DFT results

gas-phase reaction BMe2(O2CH) → BHMe2 + CO2 by PBE0-D3(BJ) (remark: not checked against measurements) → reaction enthalpy at 298 K 81.7 kJ/mol, reaction entropy at 298 K and 1 bar 172 J/(mol K)
gas-phase reaction Sb(NEtMe)3 → SbH(NEtMe)2 + MeN=CHMe by ωB97M(2)//PBE0-D3(BJ) (remark: not checked against measurements) → reaction enthalpy at 298 K 91.1 kJ/mol